First-principles data

[HSE06-D3(BJ)//r2SCAN+rVV10] (010) surface of YF₃, reaction YBr2* + F* + HBr(g) → YBr3* + HF(g) at a top Y atom (originally bonded to 8 F), 1.66 nm² surface cell (remark: not checked against measurements): ΔE of ligand uptake = -0.06 eV
[r2SCAN] amorphous Ga-Zn-O with Ga:Zn = 1:2, O atom (bonded to 1 Ga and 3 Zn; to 1 Ga and 2 Zn without the defect; 3.58 Å from the defect) at interstitial H (charge -1; as a hydroxyl; nearest metals Ga at 2.4 Å, Zn at 2.5 Å, Zn at 2.5 Å, Zn at 2.7 Å and Zn at 2.7 Å) (remark: such values missed their lab check; a learned potential made the glass; metals trap two of the electrons, and in HSE06 such forms are almost never as stable as charge +1; includes a lasting rearrangement of the glass): nuclear quadrupole coupling constant C_Q of ¹⁷O = -3.06 MHz, EFG asymmetry parameter η = 0.40